Q: What does r2SCAN+rVV10 give for a single Co adatom on Ir(111) covered by one pseudomorphic Cu layer (remark: this method missed its lab check on metal adatoms; the added element's arrangement is assumed)?
A: The adsorption energy relative to the free atom (negative = bound) is -3.439 eV.

Q: What does r2SCAN ΔSCF on r2SCAN+rVV10 geometries give for a surface O atom (bonded to 3 Zn; 2.7 Å below the adsorbate-free surface's top heavy atom) beside intact adsorbed EtSH on fluorinated wurtzite-phase ZnO(10-10) carrying 11.9 F/nm² (0.75 nm⁻² coverage) (remark: its lab check passed, but had no case like this; the surface is metastable, as it has a lower form; a bond of the surface opens)?
A: The BE(O 1s) relative to E_vac of the surface prior to adsorption (single-line experimental calibration) is 536.55 eV, the O 1s core-level shift with respect to the substrate line is -0.62 eV, the O 1s initial-state shift vs. the substrate line is -0.86 eV and the O 1s XPS shift due to final-state effects, measured from the substrate's own peak is 0.24 eV.

Q: What does LAK on r2SCAN+rVV10 geometries give for 2H-WSe2 (P63/mmc) with S on 2.08% of the Se sites (6.7×10²⁰ cm⁻³) (bulk layered crystal, periodic array of neutral dopants, at the undoped r2SCAN+rVV10 lattice, no spin-orbit coupling) (remark: the same calculation in HSE06 missed its lab check)?
A: The calculated ΔE_g on doping (host-like band edges) is 0.000 eV.

Task: estimate the r2SCAN+rVV10 result for the (010) face of orthorhombic NiSi (Pnma, b shortest), initially bare, with fluorine adsorbed at an areal density of 28.3 atoms nm⁻² (A = 1.13 nm² per surface cell) (remark: a rebuilt layer, which a real surface needn't reach; from a provisional projection; the starting surface has a lower form).
Answer: mean ICOHP of the intact Ni–Si back bonds before modification, for surface Ni bonded to 2 F of the added atoms -2.03 eV and mean ICOHP of remaining nickel–silicon back bonds after the modification at surface Ni attached to 2 added F -2.41 eV

Task: estimate the HSE06 result for a Si vacancy near the interface of SiO2 on Si(111) (0.7 Å into the Si from interface 2, at a site bonded to 1 O + 3 Si) (remark: one site in one model; one charge is only metastable; this method missed its lab check; includes rebonding).
Answer: vertical charge transition level above the Si VBM (charge -2 → -1) 1.01 eV, lattice relaxation energy following the vertical -2 → -1 transition 0.34 eV and ΔQ = (Σ m_i ΔR_i²)^½ between charge states -1 and -2 7.3 amu^½ Å

Task: estimate the RPBE//r2SCAN+rVV10 result for the reaction CCl4(g) → CCl3* + Cl* (dissociative adsorption; CCl3 goes to the As atom and Cl to the Ga atom) at two bonded surface atoms (bare Ga and bare As) on bare GaAs(110) (lateral cell area of 1.35 nm²) (remark: r2SCAN+rVV10 missed its lab check on barriers).
Answer: E_a (relative to the adsorbed state) 0.50 eV, transition-state energy relative to the separated reactants 0.79 eV, E_a,rev 1.58 eV and overall kinetic barrier (largest cumulative energy climb between any state and a later one) 0.79 eV

Q: What does transition-state theory on rev-vdW-DF2//r2SCAN+rVV10 give for the reaction O-Co(C5H5)* + H2 → O-CoH* + CpH (co-reactant's ligand exchange; following O-H* + CoCp2 → O-Co(C5H5)* + CpH; the grafted Co is bonded to one O and one OH of the surface) on α-cristobalite SiO2(101) with 4.9 single silanols per nm² (1.63 nm² cell) (remark: r2SCAN+rVV10 missed its lab check on barriers; a spin crossing wasn't calculated; its electronic state is in doubt; the products lie above the transition state; the reference surface isn't in its lowest form)?
A: The base-10 logarithm of the per-site rate (s⁻¹, per free site) of barrier crossing from the gas at 1 Torr and 100 °C is -0.9, the base-10 logarithm of the per-site rate (s⁻¹, per free site) of barrier crossing from the gas at 1 Torr and 200 °C is 0.0, the base-10 logarithm of the per-site rate (s⁻¹, per free site) of barrier crossing from the gas at 1 Torr and 300 °C is 0.6 and the base-10 logarithm of the per-site rate (s⁻¹, per free site) of barrier crossing from the gas at 1 Torr and 400 °C is 1.0.

Q: What does r²SCAN give for an O atom (bonded to 3 In and 1 Zn; 2.80 Å from the defect) at an O vacancy holding one H (charge -1; as H on metal; the missing O was bonded to 4 In; nearest metals In at 2.0 Å, In at 2.5 Å, In at 2.5 Å, Ga at 2.7 Å and In at 3.2 Å) in amorphous In-Ga-Zn oxide (In:Ga:Zn = 10:1:1) (remark: not checked against measurements; a learned potential made the glass; it may ionize in a larger cell; metals trap two of the electrons, and in HSE06 such forms are almost never as stable as charge +1; includes a lasting rearrangement of the glass; without the cell's charged background, about 0.2 eV higher per unit of positive charge; with the core hole its sign may differ)?
A: The O 1s binding energy shift without final-state effects, relative to the O average in the defect-free film is 0.19 eV and the defect-induced initial-state shift in the O 1s binding energy of the same atom is -0.11 eV.

Task: estimate the HSE06 result for a zinc-for-zirconium substitution in baddeleyite (ZrO2) (overall spin moment 1 μB when the defect charge is -1, 0 μB when it is -2) (remark: one charge is never the lowest (negative U); such energies were too low in their lab check).
Answer: vertical PL energy, conduction band electron captured by the defect at q = -1 2.76 eV

Q: What does HSE06 give for C on O's site in MgO (space group Fm-3m) (net spin 1 μB at charge -1 and 0 μB at charge -2) (remark: such energies were too low in their lab check)?
A: The vertical PL energy, conduction band electron captured by the defect at q = -1 is 0.54 eV, the vertical optical ionization energy, electron to the conduction band, initial charge state -2 is 2.82 eV, the vertical PL energy, valence band hole captured by the defect at q = -2 is 3.71 eV and the vertical excitation energy from the VBM to the defect level, initial charge state -1 is 6.00 eV.

Q: What does transition-state theory on r2SCAN+rVV10 give for the reaction O-Sn(tBu)(NMe2)2* + H2O → O-Sn(tBu)(NMe2)(OH)* + HNMe2 (co-reactant's ligand exchange; following O-H* + Sn(tBu)(NMe2)3 → O-Sn(tBu)(NMe2)2* + HNMe2; the grafted Sn is bonded to one O and one OH of the surface) on hydroxylated β-Ga2O3(010), with 5.8 terminal OH and 5.8 bridging OH per nm² (1.37 nm² cell) (remark: this method missed its lab check on barriers; a higher saddle may lie on the way; a lower path may exist; the barrier may be largely the molecule's release from another site)?
A: The base-10 logarithm of the per-site rate (s⁻¹, per free site) of barrier crossing from the gas at 1 Torr and 100 °C is 1.1, the base-10 logarithm of the per-site rate (s⁻¹, per free site) of barrier crossing from the gas at 1 Torr and 200 °C is 1.3, the base-10 logarithm of the per-site rate (s⁻¹, per free site) of barrier crossing from the gas at 1 Torr and 300 °C is 1.5, the base-10 logarithm of the per-site rate (s⁻¹, per free site) of barrier crossing from the gas at 1 Torr and 400 °C is 1.7, the log10 k_ads→TS (k in s⁻¹) at 100 °C is 1.3 and the log10 k_ads→TS (k in s⁻¹) at 200 °C is 3.9.

Q: What does rev-vdW-DF2 give for an ordered monolayer of C6H6O (R-OH → RO* + ½ H2, R = phenyl) on pristine Mo(110) (remark: this kind of calculation missed its lab check; at one density or more, a ring has leant over, and binds through its carbons)?
A: The packing density with the lowest energy per molecule among 3.58, 4.09 and 4.77 is 4.09 molecules/nm².

Task: estimate the ωB97M-V//r2SCAN+rVV10 result for BCl3 on F-terminated Si(111), all top-layer Si dangling bonds capped by F (undissociated, 0.87 molecules/nm²) (remark: not checked against measurements; an idealized termination; at best metastable, as a reacted form is lower in r2SCAN+rVV10).
Answer: E_ads (negative for stable adsorption) -0.25 eV

Q: What does r²SCAN give for Si at the Σ5 (001) twist grain boundary in fcc Al (substituting for Al, 1.25 solute atoms per nm²) (remark: the solute changed the boundary's structure)?
A: The minimum Si-Al internuclear distance is 2.57 Å and the expansion normal to the boundary relative to the clean boundary is -0.03 Å.

Q: What does HSE06-D3//r2SCAN+rVV10 give for SiMe3(NHSiMe3) adsorbed on hydroxylated monoclinic HfO2(-111), with 2.3 terminal OH, 2.3 bridging OH and 2.3 H2O per nm² (coverage 0.76 per nm², intact) (remark: not checked against measurements)?
A: The E_ads (negative for stable adsorption) is -1.19 eV.

Q: What does r2SCAN+rVV10 give for the etch step (*Si)SiCl3 → *SiCl + SiCl2(g) (SiCl2 leaving; once the site has reacted with 2 HCl) on Si0.5Ge0.5(100)(2×1) with two Cl per dimer (one on each atom) (reactive Si, pre-reaction bond lengths Cl 2.04, Cl 2.04, Cl 2.04, Si 2.38 Å, 2.04 Å and 2.38 Å bonds broken, 1.22 nm² supercell) (remark: this method missed its lab check on desorption; includes the strain of a crowded layer; may include the relief of strain in an etched pit; one random arrangement of the alloy)?
A: The energy change on reaction to the separated products is 1.57 eV and the desorption energy of the gas-phase product is 0.33 eV.